According to optB88-vdW, boron nitride [P-6m2, #187] (-3% biaxial strain in the (0001) plane) has a m<sub>e</sub>* of 0.76 m_0. At the RPBE level, rhombohedral KNbO3 [R3m] shows a m<sub>e</sub>* of 1.37 m_0.